Calculated properties

RPBE at r²SCAN's lattice gives the B–Mg complex (B_Si–Mg_Si) in low quartz (SiO2) (C1-symmetric defect with net charge 0) an average distance between the defect B atom and 3 neighboring O atoms of 1.378 Å and a bond length r(O–O) in the defect center of 1.360 Å.